{"compound": "antiperovskite TlY3C", "system": "at the r2SCAN equilibrium geometry", "method": "LAK", "remark": "its Fermi surface is small, so slight doping could change this greatly", "ballistic conductance per unit area across the (001) plane [×10¹⁵ S/m²]": 0.0259, "ballistic conductance per unit area across the (110) plane [×10¹⁵ S/m²]": 0.0234, "ballistic conductance per unit area across the (111) plane [×10¹⁵ S/m²]": 0.0240}
{"compound": "Cu", "space_group": "#225", "system": "(110) cleavage with H occupying interstitial sites on the fracture plane, H areal density 2.77 nm⁻², i.e. 1 per 4 in-plane primitive cells, uncharged cell, interlayer spacing 1.26 Å at the cut", "method": "DFT (r2SCAN)", "remark": "not checked against measurements", "change in the work of rigid separation from the pure host value, per hydrogen atom [eV]": -0.51, "σ_max of the rigid traction–separation curve [GPa]": 21.5, "relative shift of the maximum traction from the pure-crystal value [%]": -5.0}
{"compound": "amorphous SiO2 with 4.1 OH per nm²", "system": "dimethylbis(methylcyclopentadienyl)hafnium adsorbed on a full inhibitor layer of (dimethylamino)trimethylsilane (bound by SiMe3(NMe2) + H* → SiC3H9* + C2H7N; 2.8 per nm²), 1.45 nm² cell, gas at 10 Pa", "method": "transition-state theory on r2SCAN+rVV10", "remark": "not checked against measurements; one patch of a glass that a learned potential made; the slab has a lower form; with estimated vibrations", "log10 of the equilibrium site occupancy (fraction of sites) by the intact molecule at 250 °C, neglecting reactions": -9.3}
{"compound": "gas-phase electron-impact dissociative ionization WOF4 + e⁻ → F⁺ + WOF3 + 2e⁻", "method": "ωB97M-V//ωB97X-D3(BJ)", "remark": "not checked against measurements", "0 K thermochemical threshold energy [eV]": 22.90}
{"compound": "bare TiN(100)", "system": "reaction [C4H9S]* + ZrCl4 → Cl* + [C4H9S]ZrCl3* at a full inhibitor layer of butanethiol (bound by BuSH → C4H9S* + ½ H2; 5.6 per nm²), less one molecule per cell,, 1.78 nm² cell", "method": "rev-vdW-DF2//r2SCAN+rVV10", "remark": "not checked against measurements; other bonds change too; the reference layer relaxed to a lower form", "overall reaction energy, separated reactants to separated products [eV]": 0.84}
{"compound": "β-Si3N4(0001) with 6.0 NH2 and 6.0 NH per nm²", "system": "band of the O-C stretch of CH3 bonded to O (3 modes per cell) at the reacting site after the step N-H* + Hf(OMe)4 → N-Hf(OMe)3* + MeOH, 1.5 nm² cell", "method": "DFT-PBEsol", "remark": "not checked against measurements; the product may have lower forms", "IIR per cell (E ⊥ surface) [km/mol]": 22}
{"compound": "amorphous indium gallium zinc oxide with an atomic ratio of In:Ga:Zn = 1:3:6", "system": "O atom (bonded to 1 Ga and 1 Zn; to 1 Ga and 2 Zn without the defect; 1.53 Å from the defect) at interstitial H (charge +1; as a hydroxyl; nearest metals Zn at 2.5 Å, Zn at 2.7 Å, In at 2.7 Å, Zn at 2.7 Å and Ga at 2.8 Å)", "method": "HSE06 on r2SCAN geometries", "remark": "such values missed their lab check; a learned potential made the glass; includes a lasting rearrangement of the glass; the sign means little, as η is near 1", "¹⁷O C_Q [MHz]": 4.31}
{"compound": "the gas-phase dissociative electron attachment e⁻ + InMe(nPr) → InMe + nPr⁻", "method": "B2GP-PLYP-D3(BJ)//ωB97X-D3(BJ)", "remark": "not checked against measurements", "0 K thermochemical threshold energy [eV]": 1.00}
{"compound": "RuO(CH2CHCHCH2) on Ru(10-15)", "method": "r2SCAN+rVV10//rev-vdW-DF2", "remark": "the same calculation in rev-vdW-DF2 missed its lab check; a bond is so stretched that an adsorbate may be little more than its pieces", "formation energy relative to Ru(s), CH4(g), H2O(g) and H2(g) [eV]": 2.00}
{"compound": "aqueous reaction Si(NH2)2F-NH2 + OH⁻ (Si–N scission, SiN_x cluster model)", "system": "microsolvated by 3 extra waters, 1 mol/L etchant, associative route", "method": "ωB97M-V/SMD//B3LYP-D4", "remark": "this method missed its lab check; ωB97M-V's Si-N barriers are far below those from measured etch rates", "contribution of the gas-phase electronic energy to Δ‡G at T = 25 °C [kJ/mol]": -25.1, "ΔΔG‡_solv (continuum model, 25 °C) [kJ/mol]": 11.7, "ZPE part of the Gibbs barrier (25 °C) [kJ/mol]": 17.8, "thermal enthalpy contribution to the Gibbs free energy of activation at 25 °C [kJ/mol]": -6.7, "entropic contribution (−TΔS‡) to the Gibbs free energy of activation at 25 °C [kJ/mol]": 66.1}
{"compound": "interstitial oxygen in amorphous indium gallium zinc oxide (In:Ga:Zn = 3:2:1)", "system": "defect of charge -1, O–Ga, O–In and O–In bonds 1.91, 2.08 and 2.11 Å long, respectively", "method": "DFT (r2SCAN)", "remark": "a learned potential made the glass", "QTAIM charge of that O atom [e]": -1.09}
{"compound": "asymmetric 27.8° grain boundary (2 -8 7)/(-10 4 1) (Σ13) in bcc W", "method": "PBEsol + Landauer transport", "remark": "the same calculation in r2SCAN missed its lab check", "specific resistance [fΩ m²]": 1.39, "mean electron reflectance with the (2 -8 7) grain as the incident side [%]": 55.0, "mean electron reflectance with the (-10 4 1) grain as the incident side [%]": 57.2, "areal Landauer conductance [×10¹⁵ S/m²]": 0.4047}
{"compound": "polar Pca2₁ phase of ZrO2 with 9.38 cat.% Sr and compensating vacancies on 4.69% of O sites", "system": "unstressed, one Zr29Sr3O61 special quasi-random structure, single-domain, long axis labelled 1, positive 3 along the polarization relative to the fluorite parent phase", "method": "DFT-PBEsol", "remark": "not checked against measurements", "elastic tensor component C11 [GPa]": 279, "elastic tensor component C22 [GPa]": 321, "elastic tensor component C33 [GPa]": 329, "elastic tensor component C23 [GPa]": 119, "elastic tensor component C13 [GPa]": 110, "elastic tensor component C12 [GPa]": 122}
{"compound": "gaseous GaHMeCl", "system": "name: chlorohydrido(methyl)gallium", "method": "binary-encounter-Bethe (BEB) theory on Hartree-Fock orbitals with an ωB97M-V threshold", "remark": "not checked against measurements", "electron-impact total ionization cross section (TICS) at 12 eV [Å²]": 0.183, "electron-impact total ionization cross section (TICS) at 15 eV [Å²]": 1.23, "electron-impact total ionization cross section (TICS) at 20 eV [Å²]": 3.53, "electron-impact total ionization cross section (TICS) at 30 eV [Å²]": 6.53, "electron-impact total ionization cross section (TICS) at 50 eV [Å²]": 8.93, "electron-impact total ionization cross section (TICS) at 70 eV [Å²]": 9.39}
{"compound": "InGaZnO4 (amorphous, quench rate = 270 K/ps)", "system": "In atom (with a share of the trapped electrons; neighbours O at 2.16, 2.20, 2.25 and 2.30 Å; nearest metal Zn at 2.64 Å; 5.22 Å from the defect) at interstitial H (charge -1; as a hydroxyl; nearest metals Ga at 2.5 Å, Ga at 2.6 Å, Zn at 2.6 Å, Ga at 2.8 Å and Zn at 2.9 Å)", "method": "DFT (r2SCAN)", "remark": "such values missed their lab check, which had only other elements; a learned potential made the glass; it may ionize in a larger cell; metals trap two of the electrons, and in HSE06 such forms are almost never as stable as charge +1", "C_Q (e²qQ/h) of ¹¹⁵In [MHz]": 167, "electric-field-gradient (EFG) asymmetry η": 0.47}
{"compound": "3-layer stack of GaSe in AbbA BccB AbbA stacking", "system": "sites labeled bottom to top, uppercase for anions and lowercase for cations", "method": "r2SCAN+rVV10", "remark": "not checked against measurements", "proportion of the conduction-band-edge state localised in layer 2 from the bottom [%]": 41, "proportion of the conduction-band-edge state localised in layer 3 from the bottom [%]": 29}